Computed values

We ran r²SCAN on IrSi₂ in Cmce, #64 and found that its C44 is 84.3 GPa, its C55 is 108 GPa and its C66 is 107 GPa.

When LaAuS2 in Pbcm is calculated with r²SCAN, the n-type DOS effective mass is 1.8 m0, the conduction band effective density of states N_c at 300 K is 6.1e+19 cm^-3, the splitting between the lowest and second-lowest conduction bands is 0.00 eV, the hole mass is 1.0 m0, the m*_DOS,h is 1.3 m0 and the N_v at 300 K is 3.8e+19 cm^-3.

When NaCuCdS2 in P3m1 is calculated with r²SCAN, the electron effective mass in the ab plane is 0.17 m0 and the electron effective mass along c is 0.31 m0.

We ran r²SCAN on Nb₃Ta₂Hf in P4/mmm, #123 and found that its average QTAIM charge of Hf is 0.64 e, its average QTAIM charge of Ta is -0.14 e and its average QTAIM charge of Nb is -0.12 e.

We ran r²SCAN on AlMgYGe₂ in P3m1, #156 and found that its reflectivity (450 nm) is 51 %, its reflectivity (550 nm) is 44 %, its reflectivity (633 nm) is 46 % and its reflectivity (650 nm) is 46 %.

We ran r²SCAN on Y2Au3Ga4Al in P-4m2 and found that its average QTAIM charge of Y is 1.77 e, its average QTAIM charge of Au is -1.47 e, its average QTAIM charge of Ga is -0.11 e and its average QTAIM charge of Al is 1.32 e.

We ran r²SCAN on AgSrBa in C2/m, #12 and found that its average QTAIM charge of Ba is 0.79 e, its average QTAIM charge of Sr is 0.82 e and its average QTAIM charge of Ag is -1.61 e.

When NiMoP₂ in Pnma, #62 is calculated with r²SCAN, the optical absorption per unit volume of a small spherical particle in water between 400 and 700 nm is 11 μm²/μm³ and the optical absorption per unit volume of a small spherical particle in water between 700 and 1350 nm is 4.9 μm²/μm³.